First-principles data

At the r2SCAN with HSE06's shift level, melt-quenched amorphous (SiO₂)₀.₆₃₉(Al₂O₃)₀.₂₅₉(B₂O₃)₀.₁₀₂ (remark: a learned potential made the glass) shows a calculated Tauc optical gap of 6.56 eV and a real part of the refractive index at 633 nm of 1.524. According to r2SCAN with HSE06's shift, melt-quenched amorphous (SiO₂)₀.₈₇(MgO)₀.₁₃ (remark: a learned potential made the glass) has a calculated Tauc optical gap of 7.10 eV and a real part of the refractive index at 633 nm of 1.483. At the r2SCAN level, melt-quenched amorphous Al₀.₈₁Hf₀.₁₉O₁.₃₄₆N₀.₁₆₆ (remark: a learned potential made the glass) shows an ε(0) of 10.6. According to r2SCAN+rVV10, melt-quenched amorphous Ge₄₇Te₂₃Se₃₀ (remark: a learned potential made the glass) has a mass density of 5.108 g/cm^3, a Young's modulus of elasticity of 29.9 GPa, a CN_avg of 2.93, an avg. bond length of 2.593 Å and an E_form of -0.0527 eV per atom. According to r2SCAN with HSE06's shift, melt-quenched amorphous (In₂O₃)₀.₅₇₅(ZnO)₀.₄₂₅ (remark: a learned potential made the glass) has a real part of the refractive index at 633 nm of 2.158. According to HSE06, amorphous Al38La38Si24 oxide (remark: a learned potential made the glass) has a calculated band gap (tail states included) of 5.43 eV. According to r2SCAN with HSE06's shift, melt-quenched amorphous Ge₂₃As₁₅Te₆₂ (remark: a learned potential made the glass) has a real part of the refractive index at 1550 nm of 4.306. At the r2SCAN with HSE06's shift level, melt-quenched amorphous As₄₉Te₅₁ (remark: a learned potential made the glass) shows a real part of the refractive index at 1550 nm of 4.421.